First-principles data

Crystal	Space group	Case	Theory	Surface energy [J/m²]
Ag2Cd(001) slab	Immm	9.0 Å thick layer	PET-OMat-S (machine-learned potential)	0.8